{"formula": "rhombohedral Bi₂Te₃", "sg": "R3̄m", "case": "Wᵢ", "xc": "HSE06", "dNN(W–Te) at q = +3 [Å]": 2.82, "dNN(W–Te) at q = 0 [Å]": 2.45}